gas-phase protolysis Ru(Me-amd)2(CO)2 + CH3OH → Ru(Me-amd)(CH3O)(CO)2 + HMe-amd, HMe-amd: N,N'-dimethylacetamidine, Me-amd: N,N'-dimethylacetamidinate; r²SCAN-D4//ωB97X-D3(BJ) (ωB97X-V for some structures) (remark: the same calculation in ωB97M-V missed its lab check on transition metals' reaction enthalpies); H(products) − H(reactants) at 298 K 93.1 kJ/mol